Calculated properties

Task: estimate the r2SCAN result for BeTe(110) contacted by Ti<sub>2</sub>AlN.
Answer: areal energy density of the interface -0.09 J m⁻²